Calculated properties

HfTi₃Cu₂ (space group P4mm), (110) slab, 4.2 Å thick by vdW-DF3-opt1 → density of states within about 0.2 eV of the Fermi level 1.722 states/eV per atom